Simulation summary

Cs₂CdSe₂ (Ibam) by HSE06, on r2SCAN+rVV10's cells → slope of the HSE06 band gap with pressure 141 meV per GPa, HSE06 gap's slope with the logarithm of the volume -3.02 eV
Rb₂SrS₂ (Ibam) by HSE06, on r2SCAN's cells → slope of the HSE06 band gap with pressure 170 meV per GPa, HSE06 gap's slope with the logarithm of the volume -2.85 eV